Computed values

aqueous conversion of [Co(NH3)2(OH)(H2O)3]⁺ (octahedral, quartet) to [Co(NH3)2(OH)(H2O)]⁺ (tetrahedral, quartet), balanced by liquid water; r2SCAN-D4/SMD//B3LYP-D4 with no outer waters (remark: not checked against measurements); standard Gibbs free energy change at 25 °C -13.4 kJ mol⁻¹
the aqueous conversion of [Ag(HSO4)(H2O)3] (roughly tetrahedral, singlet, ligand bound by 1 sulfuryl O, protonated at sulfuryl O) to [Ag(HSO4)(H2O)2] (T-shaped, singlet, ligand bound by 1 sulfuryl O, protonated at sulfuryl O), balanced by liquid water; ligand, in any protonation state: sulfate; ωB97M-V/SMD//B3LYP-D4 with no outer waters (remark: not checked against measurements); standard Gibbs free energy change at 25 °C 1.0 kJ mol⁻¹
the aqueous conversion of [TiO(H3PO4)(H2O)4]²⁺ (distorted octahedral, singlet, ligand bound by 1 phosphoryl O, protonated at phosphoryl O ×3) to [TiO(H3PO4)(H2O)5]²⁺ (pentagonal bipyramidal, singlet, ligand bound by 1 phosphoryl O, protonated at phosphoryl O ×3), balanced by liquid water; ligand, in any protonation state: phosphate; PBE0-D3(BJ)/SMD//B3LYP-D4 with no outer waters (remark: not checked against measurements); standard Gibbs free energy change at 25 °C 30.1 kJ mol⁻¹
the aqueous conversion of [NbO(C2O4)(OH)(H2O)2] (distorted octahedral, singlet, ligand bound by 2 carboxyl O) to [NbO(C2HO4)(OH)2(H2O)2] (octahedral, singlet, ligand bound by 1 carboxyl O, protonated at carboxyl O), balanced by liquid water; ligand, in any protonation state: oxalate; r2SCAN-D4/SMD//B3LYP-D4 with no outer waters (remark: not checked against measurements); standard Gibbs free energy change at 25 °C 14.3 kJ mol⁻¹
the aqueous conversion of [Hf(OH)(H2O)7]³⁺ (dodecahedral, singlet) to [Hf(OH)(H2O)6]³⁺ (pentagonal bipyramidal, singlet), balanced by liquid water; LC-ωPBE-D3(BJ)/SMD//B3LYP-D4 with no outer waters (remark: not checked against measurements); standard Gibbs free energy change at 25 °C -0.7 kJ mol⁻¹
aqueous conversion of [VOCl(OH)(H2O)3]⁺ (distorted octahedral, singlet) to [VOCl(OH)(H2O)2]⁺ (square pyramidal, singlet), balanced by liquid water; r2SCAN-D4/SMD//B3LYP-D4 with no outer waters (remark: not checked against measurements); standard Gibbs free energy change at 25 °C 21.5 kJ mol⁻¹
aqueous conversion of [Ni(HPO4)(H2O)5] (octahedral, triplet, ligand bound by 1 phosphoryl O, protonated at phosphoryl O) to [Ni(HPO4)(H2O)4] (octahedral, triplet, ligand bound by 2 phosphoryl O, protonated at phosphoryl O), balanced by liquid water; ligand, in any protonation state: phosphate; PBE0-D3(BJ)/SMD//B3LYP-D4 with no outer waters (remark: not checked against measurements); standard Gibbs free energy change at 25 °C 18.1 kJ mol⁻¹
aqueous conversion of [Al(C3H2O4)(OH)(H2O)3] (octahedral, singlet, ligand bound by 2 carboxyl O) to [Al(C3H2O4)(OH)(H2O)2] (trigonal bipyramidal, singlet, ligand bound by 2 carboxyl O), balanced by liquid water; ligand, in any protonation state: malonate; ωB97M-V/SMD//B3LYP-D4 with no outer waters (remark: not checked against measurements); standard Gibbs free energy change at 25 °C 7.9 kJ mol⁻¹
aqueous conversion of [NiF2(OH)(H2O)3]⁻ (distorted octahedral, triplet) to [NiF2(OH)(H2O)]⁻ (tetrahedral, triplet), balanced by liquid water; LC-ωPBE-D3(BJ)/SMD//B3LYP-D4 with no outer waters (remark: not checked against measurements); standard Gibbs free energy change at 25 °C -1.7 kJ mol⁻¹
formation of trigonal bipyramidal [SnCl(OH)3(H2O)] (singlet) from distorted octahedral [SnCl(OH)3(H2O)2] (singlet) in water, balanced by liquid water; r2SCAN-D4/SMD//B3LYP-D4 with no outer waters (remark: not checked against measurements); standard Gibbs free energy change at 25 °C 7.8 kJ mol⁻¹
aqueous conversion of [Cu(C2H7NO)(H2O)4]²⁺ (octahedral, doublet, ligand bound by 1 alcohol OH and 1 amine N, protonated at coordinated alcohol O) to [Cu(C2H7NO)(H2O)5]²⁺ (octahedral, doublet, ligand bound by 1 amine N, protonated at alcohol O), balanced by liquid water; ligand, in any protonation state: ethanolamine; PBE0-D3(BJ)/SMD//B3LYP-D4 with no outer waters (remark: not checked against measurements); standard Gibbs free energy change at 25 °C 18.6 kJ mol⁻¹
aqueous conversion of [Cu(C2H8N2)(H2O)3]²⁺ (square pyramidal, doublet, ligand bound by 2 amine N) to [Cu(C2H8N2)(H2O)4]²⁺ (octahedral, doublet, ligand bound by 2 amine N), balanced by liquid water; ligand, in any protonation state: ethylenediamine; PBE0-D3(BJ)/SMD//B3LYP-D4 with no outer waters (remark: not checked against measurements); standard Gibbs free energy change at 25 °C 5.2 kJ mol⁻¹
aqueous conversion of [Ce(OH)(H2O)7]²⁺ (dodecahedral, doublet) to [Ce(OH)(H2O)6]²⁺ (pentagonal bipyramidal, doublet), balanced by liquid water; LC-ωPBE-D3(BJ)/SMD//B3LYP-D4 with no outer waters (remark: not checked against measurements); standard Gibbs free energy change at 25 °C -4.9 kJ mol⁻¹
aqueous conversion of [Bi(NH3)4(H2O)4]³⁺ (distorted dodecahedral, singlet) to [Bi(NH3)4(H2O)]³⁺ (square pyramidal, singlet), balanced by liquid water; PBE0-D3(BJ)/SMD//B3LYP-D4 with no outer waters (remark: not checked against measurements); standard Gibbs free energy change at 25 °C -6.2 kJ mol⁻¹
aqueous conversion of [VCl(H2O)5]²⁺ (octahedral, triplet) to [VCl(H2O)6]²⁺ (capped trigonal prismatic, triplet), balanced by liquid water; ωB97M-V/SMD//B3LYP-D4 with no outer waters (remark: not checked against measurements); standard Gibbs free energy change at 25 °C 38.6 kJ mol⁻¹
aqueous conversion of [Zr(H3SiO4)(OH)(H2O)6]²⁺ (dodecahedral, singlet, ligand bound by 1 O, protonated at O ×3) to [Zr(H3SiO4)(OH)(H2O)5]²⁺ (pentagonal bipyramidal, singlet, ligand bound by 1 O, protonated at O ×3), balanced by liquid water; ligand, in any protonation state: silicate; r2SCAN-D4/SMD//B3LYP-D4 with no outer waters (remark: not checked against measurements); standard Gibbs free energy change at 25 °C -4.2 kJ mol⁻¹
aqueous conversion of [Si(C4H5O6)(OH)3] (tetrahedral, singlet, ligand bound by 1 alcohol O, protonated at alcohol O and carboxyl O ×2) to [Si(C4H4O6)(OH)2] (tetrahedral, singlet, ligand bound by 2 alcohol O, protonated at carboxyl O ×2), balanced by liquid water; ligand, in any protonation state: L-tartrate; PBE0-D3(BJ)/SMD//B3LYP-D4 with no outer waters (remark: not checked against measurements); standard Gibbs free energy change at 25 °C 7.9 kJ mol⁻¹
aqueous conversion of [Hf(C2H4NO2)(OH)4]⁻ (distorted octahedral, singlet, ligand bound by 1 amine N and 1 carboxyl O) to [Hf(C2H4NO2)(OH)4(H2O)]⁻ (pentagonal bipyramidal, singlet, ligand bound by 1 amine N and 1 carboxyl O), balanced by liquid water; ligand, in any protonation state: glycinate; LC-ωPBE-D3(BJ)/SMD//B3LYP-D4 with no outer waters (remark: not checked against measurements); standard Gibbs free energy change at 25 °C 31.9 kJ mol⁻¹
aqueous conversion of [La(C2H4O7P2)(H2O)5]⁻ (distorted dodecahedral, singlet, ligand bound by 3 phosphoryl O, protonated at alcohol O) to [La(C2H5O7P2)(OH)(H2O)6]⁻ (capped square antiprismatic, singlet, ligand bound by 2 phosphoryl O, protonated at alcohol O and phosphoryl O), balanced by liquid water; ligand, in any protonation state: 1-hydroxyethane-1,1-diphosphonate; ωB97M-V/SMD//B3LYP-D4 with no outer waters (remark: not checked against measurements); standard Gibbs free energy change at 25 °C 29.1 kJ mol⁻¹
the aqueous conversion of [Ca(C2H4NO2)(H2O)5]⁺ (pentagonal bipyramidal, singlet, ligand bound by 2 carboxyl O) to [Ca(C2H4NO2)(H2O)6]⁺ (capped trigonal prismatic, singlet, ligand bound by 1 carboxyl O), balanced by liquid water; ligand, in any protonation state: glycinate; PBE0-D3(BJ)/SMD//B3LYP-D4 with no outer waters (remark: not checked against measurements); standard Gibbs free energy change at 25 °C 0.4 kJ mol⁻¹
the aqueous conversion of [Ge(C3H4O3)(OH)2(H2O)] (trigonal bipyramidal, singlet, ligand bound by 1 alcohol O and 1 carboxyl O) to [Ge(C3H4O3)(OH)2] (tetrahedral, singlet, ligand bound by 1 alcohol O and 1 carboxyl O), balanced by liquid water; ligand, in any protonation state: L-lactate; LC-ωPBE-D3(BJ)/SMD//B3LYP-D4 with no outer waters (remark: not checked against measurements); standard Gibbs free energy change at 25 °C 6.6 kJ mol⁻¹
the aqueous conversion of [Zn(C2H6O2)(H2O)4]²⁺ (octahedral, singlet, ligand bound by 2 alcohol OH, protonated at coordinated alcohol O ×2) to [Zn(C2H6O2)(H2O)5]²⁺ (octahedral, singlet, ligand bound by 1 alcohol OH, protonated at alcohol O and coordinated alcohol O), balanced by liquid water; ligand, in any protonation state: ethylene glycol; ωB97M-V/SMD//B3LYP-D4 with 12 explicit outer waters and a learned potential's vibrations (remark: not checked against measurements; unsure by about 10 kJ/mol); standard Gibbs free energy change at 25 °C 8.0 kJ mol⁻¹
aqueous conversion of [RuO(HO2)2(O2)(H2O)] (trigonal bipyramidal, triplet, ligand bound by 3 O, protonated at O ×2) to [RuO(HO2)2(O2)(H2O)2] (octahedral, triplet, ligand bound by 3 O, protonated at O ×2), balanced by liquid water; ligand, in any protonation state: peroxide; r2SCAN-D4/SMD//B3LYP-D4 with no outer waters (remark: not checked against measurements; a ligand is largely a radical, so the oxidation state is only formal); standard Gibbs free energy change at 25 °C 5.7 kJ mol⁻¹
aqueous conversion of [Cu(C2H7O7P2)(H2O)4]⁺ (octahedral, doublet, ligand bound by 1 alcohol OH and 1 phosphoryl O, protonated at coordinated alcohol O and phosphoryl O ×3) to [Cu(C2H7O7P2)(H2O)3]⁺ (square pyramidal, doublet, ligand bound by 2 phosphoryl O, protonated at alcohol O and phosphoryl O ×3), balanced by liquid water; ligand, in any protonation state: 1-hydroxyethane-1,1-diphosphonate; ωB97M-V/SMD//B3LYP-D4 with no outer waters (remark: not checked against measurements); standard Gibbs free energy change at 25 °C 2.3 kJ mol⁻¹
aqueous conversion of [TiO(C7H3NO4)(H2O)3] (pentagonal bipyramidal, singlet, ligand bound by 2 carboxyl O and 1 ring N) to [Ti(C7H3NO4)(OH)2] (trigonal bipyramidal, singlet, ligand bound by 2 carboxyl O and 1 ring N), balanced by liquid water; ligand, in any protonation state: dipicolinate; r2SCAN-D4/SMD//B3LYP-D4 with no outer waters (remark: not checked against measurements); standard Gibbs free energy change at 25 °C -0.3 kJ mol⁻¹
the aqueous conversion of [B(C3H3O4)(OH)2(H2O)] (tetrahedral, singlet, ligand bound by 1 carboxyl O, protonated at carboxyl O) to [B(C3H3O4)(OH)2] (trigonal planar, singlet, ligand bound by 1 carboxyl O, protonated at carboxyl O), balanced by liquid water; ligand, in any protonation state: malonate; ωB97M-V/SMD//B3LYP-D4 with 12 explicit outer waters and a learned potential's vibrations (remark: not checked against measurements; unsure by about 10 kJ/mol); standard Gibbs free energy change at 25 °C 15.0 kJ mol⁻¹
the aqueous conversion of [Ta(H2P2O7)(OH)3(H2O)] (distorted octahedral, singlet, ligand bound by 2 phosphoryl O, protonated at phosphoryl O ×2) to [Ta(H3P2O7)(OH)4(H2O)] (octahedral, singlet, ligand bound by 1 phosphoryl O, protonated at phosphoryl O ×3), balanced by liquid water; ligand, in any protonation state: pyrophosphate; ωB97M-V/SMD//B3LYP-D4 with no outer waters (remark: not checked against measurements); standard Gibbs free energy change at 25 °C 27.1 kJ mol⁻¹
the aqueous conversion of [MoO2(PO4)(OH)(H2O)]²⁻ (distorted octahedral, singlet, ligand bound by 2 phosphoryl O) to [MoO3(HPO4)]²⁻ (tetrahedral, singlet, ligand bound by 1 phosphoryl O, protonated at phosphoryl O), balanced by liquid water; ligand, in any protonation state: phosphate; PBE0-D3(BJ)/SMD//B3LYP-D4 with no outer waters (remark: not checked against measurements); standard Gibbs free energy change at 25 °C -21.0 kJ mol⁻¹
aqueous conversion of [Ni(C7H5N2)(H2O)5]⁺ (octahedral, triplet, ligand bound by 1 ring N) to [Ni(C7H6N2)(OH)(H2O)4]⁺ (octahedral, triplet, ligand bound by 1 ring N, protonated at ring N), balanced by liquid water; ligand, in any protonation state: benzimidazole; LC-ωPBE-D3(BJ)/SMD//B3LYP-D4 with no outer waters (remark: not checked against measurements); standard Gibbs free energy change at 25 °C 3.8 kJ mol⁻¹
aqueous conversion of [Fe(H2PO2)(H2O)5]²⁺ (octahedral, sextet, ligand bound by 1 O) to [Fe(H2PO2)(H2O)6]²⁺ (pentagonal bipyramidal, sextet, ligand bound by 1 O), balanced by liquid water; ligand, in any protonation state: hypophosphite; r2SCAN-D4/SMD//B3LYP-D4 with no outer waters (remark: not checked against measurements); standard Gibbs free energy change at 25 °C 30.9 kJ mol⁻¹
aqueous conversion of [Ni(C6H4O2)(H2O)4] (octahedral, triplet, ligand bound by 2 phenolic O) to [Ni(C6H4O2)(H2O)3] (square pyramidal, triplet, ligand bound by 2 phenolic O), balanced by liquid water; ligand, in any protonation state: catecholate; ωB97M-V/SMD//B3LYP-D4 with no outer waters (remark: not checked against measurements; a structure keeps a stray imaginary mode); standard Gibbs free energy change at 25 °C 14.4 kJ mol⁻¹
aqueous conversion of [ZnCl(OH)(H2O)2] (distorted tetrahedral, singlet) to [ZnCl(OH)(H2O)] (trigonal planar, singlet), balanced by liquid water; r2SCAN-D4/SMD//B3LYP-D4 with no outer waters (remark: not checked against measurements); standard Gibbs free energy change at 25 °C 27.3 kJ mol⁻¹